Simulation summary

Crystal & System & Functional & Remark & Thermodynamic transition level ε(+1/0) relative to the Si valence band maximum [eV] \\
\hline
an O vacancy near the interface of HfO2/SiO2 on Si(110) & 0.9 Å into the amorphous HfO2 from interface 2, the first interface of SiO2 with HfO2, at a site bonded to 3 Hf & DFT-r2SCAN & one site in one model; a metastable level in HSE06; the same calculation in HSE06 missed its lab check & 0.44 \\
In on Si's site near the interface of SiO2 on Si(001) & 3.6 Å into the Si from interface 1 & HISS & one site in one model; one charge is only metastable; the same calculation in HSE06 missed its lab check & -0.10 \\